When Be3Hg5S6Se2 in P3m1, #156 is calculated with M06-SX, the calculated smallest direct gap is 0.454 eV.

When Ag2ScBO4 in I-4, #82 (+2.4% [100]/[001] shear strain) is calculated with CAM-B3LYP, the calculated smallest direct gap is 6.134 eV.

We ran LMBJ on HfSnO4 in I-4m2, #119 and found that its calculated smallest direct gap is 5.531 eV.

When ordered BaS0.25Se0.75 in P4/mmm, #123 (constrained to the Sr4SSe3 lattice) is calculated with DFT-HSE06, the calculated smallest direct gap is 2.461 eV.